1. wurtzite AlN in P63mc, Al on N's site, net spin 1 μB at charge -1 and 0 μB at charge -2: DD-r2SCAN (remark: such values missed their lab check) emission linewidth at 0 K for electron capture by the -1 charge state 0.49 eV, emission linewidth at 0 K for hole capture by the -2 charge state 0.50 eV
2. 4H-SiC, complex formed by a Cl-for-C substitution and a F interstitial defect, k configuration on the C sublattice, M(q = +2) = 0 μ_B, M(q = +1) = 1 μ_B: DFT-HSE06 (remark: such values missed their lab check) emission linewidth at 0 K for electron capture by the +2 charge state 0.27 eV, emission linewidth at 0 K for hole capture by the +1 charge state 0.45 eV
3. monoclinic HfO2 in P21/c, monoclinic, complex formed by a N-for-O substitution and a N-for-O substitution, O sites with 3 Hf ligands, mean bond length 2.08 Å, and 3 Hf ligands, mean bond length 2.08 Å, net spin moment 1 μB when the charge is +1 and 0 μB when it is 0: DFT-r2SCAN (remark: it has rearranged away from the named sites; one charge is never the lowest (negative U); the host also self-traps holes; such values missed their lab check) emission linewidth at 0 K for hole capture by the 0 charge state 0.51 eV